Calculated properties

With DFT (LDA), we obtain for RuPd2O6 [P-31m] a net magnetization of 0.20 μ_B/atom.
With hybrid DFT (HSE06), we obtain for the (11-20) surface of RbMgCrBr6 [P312] (6.6 Å film) a net magnetization of 0.33 μ_B/atom.
With sX-LDA, we obtain for an atomically thin sheet of NpOI [P4/nmm] (1 ML) a net magnetization of 1.33 μ_B/atom.
With DFT (r2SCAN), we obtain for Pt3Ni5 [Cmmm] a net magnetization of 0.65 μ_B/atom.
Calculations on the (100) surface of Co2Pt [Pnma] (5.1 Å film) with hybrid DFT (HSE06) (remark: doubtful: the cells may be in different spin or electronic states, so their differences needn't come from the stated change) yield a net magnetization of 1.55 μ_B/atom.
With hybrid DFT (HSE06), we obtain for Cu2PdCo4Pt [P4/mmm] a net magnetization of 1.11 μ_B/atom.
With DFT (LDA), we obtain for a (001) film of Co2PtNi2 (about 8 Å thick ({110} on the underlying tetragonal axes)) a net magnetization of 1.06 μ_B/atom.
With DFT (LDA), we obtain for a (110) film of CrRh4 (about 13 Å thick ({210} on the underlying cubic axes), with Ir for the outermost Rh) a net magnetization of 0.00 μ_B/atom.